{"formula": "Pb₂FeBiO₆", "sg": "P4/mmm, tetragonal", "xc": "PET-OMat-S (machine-learned potential)", "lowest zone-center optical phonon frequency (negative if imaginary) [1/cm]": -115.3}
{"formula": "dhcp Al", "case": "(0001) biaxial strain, ε_∥ = +3%, ε_⊥ = 0", "xc": "PBE", "mean nearest-neighbour (NN) spacing [angstrom]": 2.895, "min. Al–1NN distance [angstrom]": 2.895, "maximum distance from Al to its first-shell neighbors [angstrom]": 2.939}